DFT results

TaSbO4 (Pna21)
functional: r²SCAN+rVV10
K_0: 90 GPa